Within HSE06 on r2SCAN+rVV10 geometries, calcium-doped ZrO2 in the polar Pca2_1 phase, Ca on 3.12% of cation sites with compensating V_O on 1.56% of O sites ((111)-oriented film at -1% biaxial strain, single Zr31CaO63 special quasirandom structure, lowest unconstrained polarization-switching path found for 32 formula units) (remark: not checked against measurements) is found to have a switching barrier of 26.3 meV per formula unit. polar Pca2₁ Hf0.5Zr0.5O2 with cation-site fractions of 3.12% Sc and 3.12% Ta (zero external stress, single Hf15Zr15ScTaO64 SQS cell, lowest-lying free (unconstrained) switching path found, 32-f.u. cell) was studied in r2SCAN+rVV10 (remark: not checked against measurements), where its switching barrier equals 57.1 meV per formula unit.